Simulation summary

crystal & system & functional & remark & activation energy from the adsorbed reactant [eV] \\
\hline
cleavage of Si$_3$H$_8$* into SiH$_3$SiH$_2$SiH$_2$* + H* on a CoSi$_2$(111) slab terminated by Si and pre-covered by 1.8 PF$_3$ per nm² & surface cell area 1.12 nm² & RPBE//rev-vdW-DF2 & the reactant is unbound in this method, so this means little & 0.71 \\